DFT results

Compound & Symmetry & System & Method & Theoretical smallest direct gap [eV] \\
\hline
trigonal GaSiO$_{3}$ & P$\bar{3}$1m, trigonal & (10$\bar{1}$1)-oriented surface, thickness t = 10.1 Å & HSE06 & 4.765 \\
monoclinic K$_{2}$CdSbH & P2$_{1}$/m, monoclinic & (100)-oriented surface, thickness t = 14.1 Å & HSE06 & 1.281 \\